We ran DFT (r2SCAN) on intermetallic BaMn2SnBi [P4/nmm] and found that its E_f is -0.45 eV/atom.
We ran DFT (PBE) on the sodium cobalt chloride NaCoCl3 [Cc] and found that its E_f is -1.08 eV/atom.